First-principles data

r²SCAN+rVV10 predicts that La3ScO6 (space group Cm) has a directionally averaged hole effective mass (harmonic mean) of 1.930 mₑ.

PBEsol predicts that HfSnS2Se2 (space group Cm) ((001) biaxial strain, ε = +2.4%) has an elastic strain energy of 6.314 meV per atom and a mean in-plane stress (negative in compression) of 1.761 GPa.

PBEsol predicts that YScAlN3 (space group Imm2) ((010) biaxial strain, ε = -1%) has a calculated direct gap E_g,dir of 1.063 eV.

In the lab, unstrained TaNO (P21/c) shows a band gap of 2.4 eV (powder, metal-loaded photocatalyst). PBE0@PBE gives baddeleyite-type TaNO (uniaxial strain ε = -2.4% along [001]) a calculated band-gap energy of 3.86 eV.

PBEsol predicts that Rb4SnS4 (space group P-43m) (at the lattice parameters of Cs4SnS4) has a Poisson's ratio ν_H in the Hill approximation of 0.323, a polycrystalline longitudinal sound velocity of 1.753 km s⁻¹, a shear sound speed (polycrystalline) of 0.896 km s⁻¹ and a Θ_D (elastic) of 89.79 K.

PBE predicts that MnCo2NiB2 (space group Cm) (remark: doubtful: it includes the strain energy of another functional's geometry) has a formation energy per atom of -0.24 eV per atom.

PBE+D3 gives Ba3Al2Si2 (space group Immm) ((010) biaxial strain, ε = +2%) a DOS within ~0.2 eV of E_F of 0.415 states/eV per atom, an elastic strain energy of 5.690 meV per atom and a mean in-plane stress (negative in compression) of 1.532 GPa.

revTPSS predicts that Ti2HgCd (space group Fm-3m) has a calculated band-gap energy of 0.00 eV.

PBEsol gives spinel CoNi2S4 (space group Fd-3m) (-2.4% biaxial strain in the (001) plane) a DOS within ~0.4 eV of E_F of 0.500 states/eV per atom, an elastic strain energy of 14.53 meV per atom and a mean in-plane stress (negative in compression) of -6.989 GPa.

r²SCAN+D3(BJ) predicts that HfTe2 (space group Pa-3) has a bulk modulus of 73 GPa.

PBE predicts that Rh3Cu3Al2 (space group R-3m) has a length of lattice vector a of 4.256 angstrom, a unit cell dimension c of 20.87 angstrom, a mass per unit volume of 8.419 g/cc and a mean nearest-neighbour (NN) spacing of 2.531 angstrom.

GFN1-xTB (tight binding) predicts that Ge3Si5 (space group P3m1) (under +2.25% shear between [1-100] and [0001]) has an elastic strain energy of 1.097 meV per atom and a shear stress of 0.684 GPa.